When BiSbSeTe2 (R3m) (-2.4% uniaxial strain along [0001]) is calculated with PET-MAD-S 1.6+D3(BJ) (machine-learned potential), the strain energy E_s is 2.166 meV atom⁻¹ and the axial stress under uniaxial loading (tensile positive) is -0.855 GPa.